{"compound": "PdPtRhSc", "space_group": "Pmmm", "method": "LDA", "density of states within about 0.2 eV of the Fermi level [states/eV per atom]": 0.966, "mean Fermi velocity [10⁵ m/s]": 3.738}